[1-10] asymmetric tilt boundary Σ9(5 5 11)/(1 1 13) of fcc Al by r2SCAN meta-GGA (remark: may depend on the cell's size) -> d_min(Al-Al) 2.64 Å
the Σ25 (430)[001] symmetric tilt grain boundary in CsCl-type RhAl by r2SCAN meta-GGA -> d_min(Al-Al) 2.51 Å, minimum Al–Rh separation 2.44 Å, d_min(Rh-Rh) 2.67 Å
Σ3 (44-5)/(-2-27)[1-10] asymmetric tilt grain boundary in CsCl-type NiAl by r2SCAN meta-GGA -> d_min(Al-Al) 2.60 Å, minimum Al–Ni separation 2.33 Å, d_min(Ni-Ni) 2.42 Å
the Σ11 (332)[1-10] symmetric tilt grain boundary in CsCl-type IrAl by r2SCAN meta-GGA -> d_min(Al-Al) 2.93 Å, minimum Al–Ir separation 2.48 Å, d_min(Ir-Ir) 2.74 Å
Σ11 (332)[1-10] symmetric tilt grain boundary in CsCl-type RuAl by r2SCAN meta-GGA -> d_min(Al-Al) 2.51 Å, minimum Al–Ru separation 2.40 Å, d_min(Ru-Ru) 2.48 Å
the Σ3 (112)[1-10] symmetric tilt grain boundary in L12 Al3Sc by r2SCAN meta-GGA -> d_min(Al-Al) 2.67 Å, minimum Al–Sc separation 2.76 Å, d_min(Sc-Sc) 3.05 Å